crystal, symmetry, system, method, remark, result, measured
ClScSe, "Pmmn, orthorhombic", "freestanding sheet, 2-layer-thick film", r²SCAN+D3(BJ), -, EA 4.6 eV, -
AgBaGaMg, "R3m, rhombohedral", -, HSE06, -, N(E) within ~0.2 eV of EF 0.528 states/eV per atom; Fermi-surface average of vF 3.903 10⁵ m/s, -
CdIn2S2Se2, "C2, monoclinic", -, r2SCAN, -, lattice constant a 8.187 Å; lattice parameter b 11.38 Å; c lattice constant 5.811 Å, -
Ca3YZr2N6, -, "(010) film, about 10 Å thick ({11-20} on the underlying hexagonal axes), with Cd for the outermost Ca", HSE06, -, workfunction 5.2 eV, -
As2CuIn3Te2, "P-4m2, tetragonal", -, r2SCAN, -, lattice constant a 4.387 Å; c lattice constant 12.26 Å, -
AlNbO6Sr2, "I4/m, tetragonal", -, HISS, -, calculated maximum bandgap in the neighbourhood of the Fermi energy 5.346 eV; calculated E_LUMO − E_HOMO 5.346 eV, -
CoIr2Ni, -, "(100)-oriented slab, ca. 7 Å thick", PBEsol, -, workfunction 5.3 eV, -
La5YIn6, Immm, "(001) surface, 8.2 Å film", WC, doubtful: it includes the strain energy of another functional's geometry, γ_surf 1.0 J m⁻², -
Al4CaIr2Rh, "R-3m, rhombohedral", -, HSE06, -, N(E) within ~0.4 eV of EF 0.146 states/eV per atom, -
InSe3Y, "R3m, rhombohedral", "freestanding sheet, number of layers: 1", HSE06+D3(BJ), -, calculated Eg 1.2 eV, -
TeSe2, C2, "neutral Se vacancy, 24-atom cell, Te-rich", SCAN+rVV10, doubtful: it includes the strain energy of another functional's geometry, formation energy 1.1 eV, -
ReB2-type B2Ru(10-10) slab, -, 7.5 Å slab, PBEsol, -, γ_surf 2.6 J m⁻², -
Ag2Gd, "I4/mmm, tetragonal", -, r2SCAN, -, N(E) within ~0.4 eV of EF 0.433 states/eV per atom; spin polarisation near the Fermi level 4.54 %; largest on-site spin moment 7.169 μ_B, -
Ag4Mg5Pd, "P4/mmm, tetragonal", -, HSE06, -, calculated Eg 0.0 eV, -
FeNTi3, "Cmcm, orthorhombic", -, PET-OMat-S (machine-learned potential), -, softest optical mode frequency at q = 0 (negative if unstable) 128.7 cm⁻¹, -
HfTe5, -, "neutral Te-site vacancy (site 2 of 5) in a sheet, supercell size: 30 atoms", TASK, -, calculated maximum bandgap in the neighbourhood of the Fermi energy 0.539 eV; calculated E_LUMO − E_HOMO 0.539 eV, -
NaLiCO3, P-62m, "N substituting for O (5-fold site), 1 in 18", r2SCAN, -, energy of substitution 4.4 eV, -
As5Ga7Sb2, "Cm, monoclinic", "neutral Sb-site vacancy (site 2 of 2), 42-atom cell, chemical potentials of the pure elements", optB88-vdW, doubtful: it includes the strain energy of another functional's geometry, formation energy 1.6 eV, -
RhTeBr, R3m, -, rVV10, -, bulk elastic modulus 36 GPa, -
La8Pd5Pt, "I-4, tetragonal", -, PBEsol, -, N(E) within ~0.4 eV of EF 0.986 states/eV per atom, -
MnSe, I-4m2, "Cu substituting for Mn, 1 in 16", HSE06, -, calculated maximum bandgap in the neighbourhood of the Fermi energy 2.177 eV; calculated E_LUMO − E_HOMO 0.666 eV; net spin magnetisation per cell 4 μ_B; largest on-site spin moment 4.492 μ_B, "undoped MnSe (NaCl type, Fm-3m): band gap 2.5 eV"
IrSrZn2, "P63/mmc, hexagonal", "Li on the Zn site, 1/16 substitution", PBEsol, -, N(E) within ~0.4 eV of EF 0.514 states/eV per atom, -
AlGa2InSe6, "Cm, monoclinic", -, r²SCAN+D3(BJ), doubtful, directionally averaged hole effective mass (harmonic mean) 0.695 m_0, -
AgAuCu2, "Pmmm, orthorhombic", -, r2SCAN, -, N(E) within ~0.2 eV of EF 0.264 states/eV per atom; Fermi-surface average of vF 10.78 10⁵ m/s, -
BeHg3S2Te2, "Cmm2, orthorhombic", -, PBEsol, doubtful: the gap is so narrow that the bands may be crossed or inverted, calculated Eg 0.0 eV, -
Cu7Si, "Fm-3m, cubic", "neutral Cu-site vacancy (next to 10 Cu and 2 Si), supercell size: 32 atoms", HSE06, -, N(E) within ~0.4 eV of EF 0.203 states/eV per atom, -
V2Pd3, I4/mmm, "(110) surface, 7.6 Å film", LDA, -, N(E) within ~0.2 eV of EF 1.189 states/eV per atom; spin polarisation near the Fermi level 22.68 %; largest on-site spin moment 1.911 μ_B, -
Mo5Nb4, "P-3m1, trigonal", "neutral Mo-site vacancy (next to 8 Nb), supercell of 36 atoms, under niobium-rich conditions", r²SCAN+SOC, doubtful: it includes the strain energy of another functional's geometry, formation energy 2.9 eV, -
Pd3Te2, Cmcm, -, PET-OMAD-S (machine-learned potential), -, mean atomic volume 19 Å^3/atom, -
Ga4InIr5(110) slab, "P4/mmm, tetragonal", 6.3 Å slab, PBEsol, -, N(E) within ~0.2 eV of EF 0.592 states/eV per atom, -
C2P2Ti3V, "P3m1, trigonal", -, BEEF-vdW, -, N(E) within ~0.4 eV of EF 0.474 states/eV per atom, -
F6LaNaSr, "P3, trigonal", "neutral H in an interstitial position, supercell size: 27 atoms", PBEsol, -, calculated maximum bandgap in the neighbourhood of the Fermi energy 3.327 eV; calculated E_LUMO − E_HOMO 3.327 eV, -